Computed values

We ran r²SCAN-D4//ωB97X-D3(BJ) on gaseous CrO2(OH)2 (name: dihydroxodioxochromium) (remark: not checked against measurements; the double hybrid and the other functionals disagree) and found that its vertical ionization potential is 11.45 eV, its adiabatic IP is 10.88 eV, its VEA is 1.38 eV, its AEA is 2.33 eV and its vertical electron detachment energy of the anion is 3.13 eV.